DFT results

ZrN (zirconium nitride) (space group F-43m) (using the NbN cell parameters) was studied in PW91, where its computed band gap equals 0.00 eV. In experiments on unstrained ZrN (phase not stated), the band gap is 0 eV (metallic, no gap).